Within the study of doping limits (r2SCAN, against HSE06's band edges), HfLi₂O₃ (space group C2/c, #15) is found to have a n-type doping limit below the conduction-band bottom of 0.65 eV and a p-type doping limit above the valence-band top of 1.76 eV.
Within the study of doping limits (r2SCAN+rVV10, against HSE06's band edges), ordered Hg₀.₅Cd₀.₅Se (space group P4̄m2, #115) is found to have a n-type doping limit below the conduction-band bottom of -0.72 eV and a p-type doping limit above the valence-band top of 0.04 eV.
Within the study of doping limits (r2SCAN+rVV10, against HSE06's band edges), stannite Ag₂CdGeSe₄ is found to have a n-type doping limit below the conduction-band bottom of 0.14 eV and a p-type doping limit above the valence-band top of 0.18 eV.
Within the study of doping limits (r2SCAN+rVV10, against HSE06's band edges), Mg2Cd3S5 (space group I-4m2) is found to have a n-type doping limit below the conduction-band bottom of -0.47 eV, a p-type doping limit above the valence-band top of 0.21 eV and a higher doping limit of 0.21 eV.
Within the study of doping limits (r2SCAN, against HSE06's band edges), CaFe2O4-type O₄SrY₂ is found to have a n-type doping limit below the conduction-band bottom of 0.34 eV, a p-type doping limit above the valence-band top of 0.78 eV and a lower doping limit of 0.34 eV.
Within the study of doping limits (r2SCAN, against HSE06's band edges), Ca5Ge2As6 (space group Pbam) is found to have a n-type doping limit below the conduction-band bottom of -0.58 eV and a p-type doping limit above the valence-band top of -0.51 eV.
Within the study of doping limits (r2SCAN+rVV10, against HSE06's band edges), AlCuMg₂Se₄ (space group I4̄, #82) is found to have a n-type doping limit below the conduction-band bottom of 1.05 eV, a p-type doping limit above the valence-band top of 0.60 eV and a higher doping limit of 1.05 eV.
Ga₂O₆Sr₃ (space group I4/mmm, #139) was studied in the study of doping limits (r2SCAN+rVV10, against HSE06's band edges), where its n-type doping limit below the conduction-band bottom equals 0.00 eV and its p-type doping limit above the valence-band top equals 0.69 eV.
Within the study of doping limits (r2SCAN, against HSE06's band edges), Cu2CdGeTeS3 (space group Cm) is found to have a n-type doping limit below the conduction-band bottom of 0.448 eV and a p-type doping limit above the valence-band top of 0.14 eV.
Na2Zn2S3 (space group C2/c) was studied in the study of doping limits (r2SCAN+rVV10, against HSE06's band edges), where its n-type doping limit below the conduction-band bottom equals 0.72 eV and its p-type doping limit above the valence-band top equals 0.64 eV.
Within the study of doping limits (r2SCAN, against HSE06's band edges), Cd₂CuGaS₄ (space group Cm, #8) is found to have a n-type doping limit below the conduction-band bottom of 0.14 eV, a p-type doping limit above the valence-band top of 0.39 eV and a higher doping limit of 0.39 eV.
Within the study of doping limits (r2SCAN, against HSE06's band edges), Ag2BeSiSe4 (space group I-4) is found to have a n-type doping limit below the conduction-band bottom of 1.151 eV and a p-type doping limit above the valence-band top of 0.04 eV.
Within the study of doping limits (r2SCAN+rVV10, against HSE06's band edges), MgIn2S4 (space group Fd-3m) is found to have a n-type doping limit below the conduction-band bottom of 0.20 eV, a p-type doping limit above the valence-band top of 1.31 eV and a higher doping limit of 1.31 eV.
Within the study of doping limits (r2SCAN, against HSE06's band edges), Al10Ge2O19 (space group Cmc21) is found to have a n-type doping limit below the conduction-band bottom of 2.24 eV and a p-type doping limit above the valence-band top of 2.16 eV.
InGa2N3 (space group Cmc21) was studied in the study of doping limits (r2SCAN+rVV10, against HSE06's band edges), where its n-type doping limit below the conduction-band bottom equals -1.41 eV, its p-type doping limit above the valence-band top equals 0.04 eV and its lower doping limit equals -1.41 eV.
Ag4CdSi2S7 (space group Cc) was studied in the study of doping limits (r2SCAN, against HSE06's band edges), where its n-type doping limit below the conduction-band bottom equals 1.34 eV, its p-type doping limit above the valence-band top equals 0.33 eV and its higher doping limit equals 1.34 eV.